Calculated properties

LaPdSi (space group P213) / r2SCAN+SOC / average DOS within approximately ±0.4 eV of the Fermi level: 0.506 states/eV per atom
TiAuAl$_{2}$ (space group P4/mmm) / optB88-vdW / average DOS within approximately ±0.4 eV of the Fermi level: 0.485 states/eV per atom
HfZrCr$_{4}$ (space group F$\bar{4}$3m), neutral Zr-on-Hf antisite, cell size N$_{atoms}$ = 24 / DFT (r2SCAN) / average DOS within approximately ±0.4 eV of the Fermi level: 0.737 states/eV per atom
Zr8Ga3Co (space group P422) / TM / average DOS within approximately ±0.4 eV of the Fermi level: 1.240 states/eV per atom
Ru5Rh (space group R32) / hybrid DFT (HSE06) / average DOS within approximately ±0.4 eV of the Fermi level: 0.697 states/eV per atom
SrCuScN (space group P4/nmm) / r2SCAN+D3(BJ)-ATM+SOC / average DOS within approximately ±0.4 eV of the Fermi level: 0.346 states/eV per atom
Sr$_{6}$IrRh (space group Amm2), neutral Sr vacancy (site 1 of 4), cell size N$_{atoms}$ = 24 / DFT-PBEsol / average DOS within approximately ±0.4 eV of the Fermi level: 0.614 states/eV per atom
FeCo$_{4}$Pt$_{6}$Cu (space group Pmm2) / r2SCAN+rVV10 / average DOS within approximately ±0.4 eV of the Fermi level: 0.708 states/eV per atom / spin polarization ratio near the Fermi energy: -55.32 % / largest atomic spin magnetic moment: 3.341 μ_B
Ti5Ir3 (space group P4/mmm) / DFT (LDA) / average DOS within approximately ±0.4 eV of the Fermi level: 0.785 states/eV per atom
PtPd4Se8 (space group R-3m), Mo substituting for Pd (site 1 of 2), 25% Mo / hybrid DFT (HSE06) / average DOS within approximately ±0.4 eV of the Fermi level: 0.353 states/eV per atom
SnSi$_{3}$C (space group Imm2) / hybrid DFT (HSE06) / average DOS within approximately ±0.4 eV of the Fermi level: 0.038 states/eV per atom
Al$_{2}$GaTe$_{3}$ (space group C2/m) / DFT-PBEsol / average DOS within approximately ±0.4 eV of the Fermi level: 0.352 states/eV per atom